{"formula": "monoclinic Ca₁₅EuO₃₂", "sg": "Cm, no. 8", "xc": "DFT (r2SCAN)", "density [g/cm³]": 3.62, "energy above competing phases [meV/atom]": 114, "cohesive energy [eV/atom]": 4.67}
{"formula": "Nb7V8AsO32", "sg": "P1", "xc": "hybrid DFT (HSE06)", "density [g/cm³]": 5.41, "energy above competing phases [meV/atom]": 73}
{"formula": "tetragonal GaCuPd₂", "sg": "I4/mmm, no. 139", "xc": "DFT (r2SCAN)", "density [g/cm³]": 10.49, "energy above competing phases [meV/atom]": -12, "cohesive energy [eV/atom]": 4.23, "states at Fermi level [per eV per atom]": 0.23}
{"formula": "trigonal Ra₃As₂O₈", "sg": "P3̄m1, no. 164", "xc": "DFT (r2SCAN)", "density [g/cm³]": 6.74, "energy above competing phases [meV/atom]": 51, "cohesive energy [eV/atom]": 4.93}
{"formula": "orthorhombic actinium iodide", "sg": "Cmcm, no. 63", "xc": "r2SCAN+rVV10", "density [g/cm³]": 6.12, "energy above competing phases [meV/atom]": 6, "cohesive energy [eV/atom]": 3.89}
{"formula": "K3Pd8Hg", "sg": "Cm", "xc": "DFT (r2SCAN)", "density [g/cm³]": 8.12, "cohesive energy [eV/atom]": 3.05, "states at Fermi level [per eV per atom]": 0.72}
{"formula": "hexagonal NbNaSe₂", "sg": "P6₃/mmc, no. 194", "xc": "r2SCAN+rVV10", "density [g/cm³]": 5.65, "energy above competing phases [meV/atom]": 12, "cohesive energy [eV/atom]": 4.52}
{"formula": "TmZrGe4", "sg": "Amm2", "xc": "DFT (r2SCAN)", "density [g/cm³]": 7.91, "energy above competing phases [meV/atom]": -7, "states at Fermi level [per eV per atom]": 0.27}
{"formula": "trigonal Cu₃RbSe₂", "sg": "P3̄m1, no. 164", "xc": "DFT (r2SCAN)", "density [g/cm³]": 4.42, "energy above competing phases [meV/atom]": 32, "cohesive energy [eV/atom]": 3.42}
{"formula": "diaspore (AlO(OH))", "sg": "Pnma", "experiment": "density 3400 kg/m³ (diaspore, α, 298 K)", "xc": "r2SCAN+rVV10", "density [g/cm³]": 3.41, "energy above competing phases [meV/atom]": -22, "cohesive energy [eV/atom]": 5.49}
{"formula": "tetragonal CuPdNi₈", "sg": "P4/m, no. 83", "xc": "r2SCAN+rVV10", "density [g/cm³]": 9.69, "energy above competing phases [meV/atom]": 65, "cohesive energy [eV/atom]": 4.73, "states at Fermi level [per eV per atom]": 1.00}
{"formula": "monoclinic Mg₂Ag₂SrLi₄Na₃Te₈", "sg": "Pm, no. 6", "xc": "DFT (r2SCAN)", "density [g/cm³]": 4.23, "energy above competing phases [meV/atom]": 81, "cohesive energy [eV/atom]": 2.91, "states at Fermi level [per eV per atom]": 0.16}
{"formula": "monoclinic GaVP₄O₁₄", "sg": "P2₁, no. 4", "xc": "r2SCAN+rVV10", "density [g/cm³]": 3.33, "energy above competing phases [meV/atom]": 25, "cohesive energy [eV/atom]": 5.43}
{"formula": "orthorhombic VCsO₂", "sg": "P2₁2₁2₁, no. 19", "xc": "r2SCAN+U", "density [g/cm³]": 4.65, "energy above competing phases [meV/atom]": 108}
{"formula": "NpNi4As2", "sg": "P42/mnm", "xc": "DFT (r2SCAN)", "density [g/cm³]": 10.41, "energy above competing phases [meV/atom]": 14, "cohesive energy [eV/atom]": 4.66, "states at Fermi level [per eV per atom]": 0.74}
{"formula": "monoclinic Co₈Y₇O₂₄", "sg": "Cm, no. 8", "xc": "DFT (r2SCAN)", "density [g/cm³]": 5.98, "energy above competing phases [meV/atom]": 63, "cohesive energy [eV/atom]": 5.83}
{"formula": "BaAl4", "sg": "Imma", "experiment": "BaAl4 (I4/mmm): density 3.54 g/cm³ (X-ray density)", "xc": "DFT (r2SCAN)", "density [g/cm³]": 3.43, "energy above competing phases [meV/atom]": 216, "cohesive energy [eV/atom]": 3.35, "states at Fermi level [per eV per atom]": 0.39}
{"formula": "tetragonal ordered CdSe₀.₂S₀.₈", "sg": "I4/m, no. 87", "xc": "DFT (r2SCAN)", "density [g/cm³]": 6.14, "energy above competing phases [meV/atom]": 90, "cohesive energy [eV/atom]": 2.68}
{"formula": "tetragonal PbPd₂Rh₂Mg₃", "sg": "P4/mmm, no. 123", "xc": "DFT (r2SCAN)", "density [g/cm³]": 8.98, "cohesive energy [eV/atom]": 3.87, "states at Fermi level [per eV per atom]": 0.335}
{"formula": "orthorhombic AuPd₂Er₅", "sg": "Pnma, no. 62", "xc": "DFT (r2SCAN)", "density [g/cm³]": 10.64, "energy above competing phases [meV/atom]": 86, "states at Fermi level [per eV per atom]": 0.93}
{"formula": "monoclinic SbAsSeS₂", "sg": "P2₁/c, no. 14", "xc": "r2SCAN+D4", "density [g/cm³]": 4.35, "energy above competing phases [meV/atom]": 11}
{"formula": "triclinic ordered Na₀.₅Li₀.₅CaMnV₂P₃O₁₂", "sg": "P1, no. 1", "xc": "r2SCAN+U", "density [g/cm³]": 3.66, "energy above competing phases [meV/atom]": 33}
{"formula": "Mg2Ni4Ir9Cu5", "sg": "R3m", "xc": "DFT (r2SCAN)", "density [g/cm³]": 14.76, "cohesive energy [eV/atom]": 5.24, "states at Fermi level [per eV per atom]": 0.911}
{"formula": "orthorhombic Ru₂Ni₈PrLa", "sg": "Pmm2, no. 25", "xc": "DFT (r2SCAN)", "density [g/cm³]": 8.91, "energy above competing phases [meV/atom]": 99, "states at Fermi level [per eV per atom]": 0.87}
{"formula": "monoclinic GaYLaN₃", "sg": "C2/c, no. 15", "xc": "r2SCAN+rVV10", "density [g/cm³]": 6.50, "cohesive energy [eV/atom]": 5.71}
{"formula": "tetragonal W₄VGe₃", "sg": "I4/mcm, no. 140", "xc": "DFT (r2SCAN)", "density [g/cm³]": 14.16, "energy above competing phases [meV/atom]": 145, "cohesive energy [eV/atom]": 5.96, "states at Fermi level [per eV per atom]": 0.41}
{"formula": "triclinic ordered Ga₁.₅Al₀.₅O₃", "sg": "P1̄, no. 2", "xc": "DFT (r2SCAN)", "density [g/cm³]": 5.42, "energy above competing phases [meV/atom]": 3, "cohesive energy [eV/atom]": 5.30}
{"formula": "Co4GaGe3", "sg": "R3", "xc": "DFT (r2SCAN)", "density [g/cm³]": 8.88, "energy above competing phases [meV/atom]": 39, "cohesive energy [eV/atom]": 4.24, "states at Fermi level [per eV per atom]": 0.19}
{"formula": "orthorhombic RuPdO₄", "sg": "Cmmm, no. 65", "xc": "DFT (r2SCAN)", "density [g/cm³]": 7.06, "energy above competing phases [meV/atom]": -9, "cohesive energy [eV/atom]": 4.47, "states at Fermi level [per eV per atom]": 0.30}
{"formula": "trigonal La₆SiTe₅", "sg": "P3̄m1, no. 164", "xc": "r2SCAN+D4", "density [g/cm³]": 6.20, "energy above competing phases [meV/atom]": 39, "states at Fermi level [per eV per atom]": 0.53}
{"formula": "InW2O6", "sg": "Ima2", "xc": "DFT (r2SCAN)", "density [g/cm³]": 6.96, "energy above competing phases [meV/atom]": 62, "cohesive energy [eV/atom]": 5.96}
{"formula": "monoclinic Bi₆Sn₉OSe₂", "sg": "Cm, no. 8", "xc": "DFT (r2SCAN)", "density [g/cm³]": 7.35, "energy above competing phases [meV/atom]": 150, "cohesive energy [eV/atom]": 2.94, "states at Fermi level [per eV per atom]": 0.15}